First-principles data

r²SCAN+rVV10 run on CO on clean β-Si3N4(10-10), not dissociated, surface concentration 0.76E14 cm-2 (remark: not checked against measurements; a bond of the surface opens) finished: adsorption energy E_ads (negative = exothermic) = -1.55 eV
HSE06-D3//r²SCAN+rVV10 run on Hf(NMe2)4 adsorbed on GaAs(100)-(2×2), ending in As-S pairs, not dissociated, surface concentration 0.78E14 cm-2 (remark: not checked against measurements; a bond of the surface opens) finished: adsorption energy E_ads (negative = exothermic) = -1.48 eV
optB88-vdW//rev-vdW-DF2 run on CH4 on Mo(321) with 7.2 preadsorbed CH3 per nm², cell cross-section 1.11 nm^2 (remark: the same calculation in rev-vdW-DF2 missed its lab check on clean surfaces; the search may have missed a lower arrangement of the layer) finished: E_ads (negative if bound) = -0.26 eV, adsorption energy relative to that on the clean surface (positive = destabilized) = -0.02 eV
ωB97M-V//r²SCAN+rVV10 run on Ta(NtBu)(NEt2)3 adsorbed on bare AlN(10-10), not dissociated, surface concentration 0.59E14 cm-2 (remark: not checked against measurements; partly dissociated, with a bond stretched by over 18%) finished: adsorption energy E_ads (negative = exothermic) = -5.02 eV
ωB97M-V//r²SCAN+rVV10 run on CoCp2 adsorbed on Si(100)-(2×1), with one NH2 and one H on each dimer, and every NH2 on the same side of the row, not dissociated, surface concentration 0.85E14 cm-2 (remark: not checked against measurements) finished: adsorption energy E_ads (negative = exothermic) = -0.70 eV
optB88-vdW//rev-vdW-DF2 run on Rh(hfac)(CO)2 adsorbed on Rh(211) precovered with 4.5 Si per nm², 1.78 nm² cell, hfac: hexafluoroacetylacetonate (remark: the same calculation in rev-vdW-DF2 missed its lab check on clean surfaces) finished: E_ads (negative if bound) = -3.33 eV
ωB97M-V//r²SCAN+rVV10 run on CO2 adsorbed on a freestanding MoS2 monolayer with one S vacancy per 16 top-layer S sites, not dissociated, surface concentration 0.72E14 cm-2 (remark: not checked against measurements) finished: adsorption energy E_ads (negative = exothermic) = -0.23 eV
ωB97M-V//r²SCAN+rVV10 run on CF4 adsorbed on bare wurtzite ZnO(10-10), coverage 0.75 per nm², intact (remark: not checked against measurements) finished: adsorption energy E_ads (negative = exothermic) = -0.31 eV